formula & case & functional & remark & isotropic ⁸⁷Sr hyperfine coupling a [MHz] & axial ⁸⁷Sr hyperfine coupling b (A∥ = a + 2b) [MHz] \\
\hline
antiferrodistortive TiSrO₃ & point defect Ru_Ti, charge +1, spin 3/2, about C1 symmetry, nucleus: Sr with 12 O at 2.66 to 2.85 Å, 3.4 Å from the atom with the most spin, mean of 3 alike & HSE06 & some of the distortion may be the host's own; the isotropic part lacks core polarization & -0.46 & -0.12 \\